Calculations on trigonal NbWS2Se2 [P3m1, No. 156] (+3% isotropic strain within the (0001) plane) with GFN1-xTB (tight binding) yield a calculated band gap of 0.00 eV. With PBE, we obtain for orthorhombic Ta2NbSi6 [C222, No. 21] a formation energy of -0.51 eV/atom. Calculations on rhombohedral ordered Ge0.1Si0.9 [R3m, No. 160] with Tersoff (force field) yield a volume of 20.3 Å³/atom. With BLYP, we obtain for a sheet of BiTeI (-1% biaxial strain in its plane) a lowest optical phonon at the zone centre (negative if imaginary) of 57.01 cm⁻¹. Calculations on rhombohedral GaIn6P7 [R3m, No. 160] with PBEsol yield a density of 4.695 g/cm³, a mean distance to the nearest neighbour of 2.502 Å, a lattice constant a of 4.113 Å, a lattice constant c of 70.63 Å and a mean distance from the In site to its 4 nearest neighbours of 2.534 Å. With PBE+D3(BJ), we obtain for tetragonal PbOS [P4/nmm, No. 129] a density of states within about 0.2 eV of the Fermi level of 0.722 states/eV per atom. Calculations on an atomically thin sheet of MoSTe with r2SCAN (remark: doubtful) yield an ionization potential of 4.51 eV. Calculations on rhombohedral ordered In0.25Ga0.25Al0.5P [R3m, No. 160] with PBE+D3 yield a volume of 22.1 Å³/atom. With MACE-MPA-0 (machine-learned potential), we obtain for monoclinic CoCuAl5 [Cm, No. 8] (+2.4% [010] uniaxial strain) a volume of 14.4 Å³/atom. Calculations on tetragonal Pb2ZrSnO6 [I4mm, No. 107] (+0.5% isotropic strain within the (001) plane) with LDA yield an energy relative to the unstrained cell of 0.594 meV/atom and a mean in-plane stress, positive in tension of 1.416 GPa. With r2SCAN+rVV10, we obtain for orthorhombic TiNbO4 [Cmmm, No. 65] a density of states within about 0.2 eV of the Fermi level of 0.574 states/eV per atom. With vdW-DF, we obtain for orthorhombic SbBN2 [Pmma, No. 51] (fixed AlBN2 cell) a density of states within about 0.2 eV of the Fermi level of 0.345 states/eV per atom.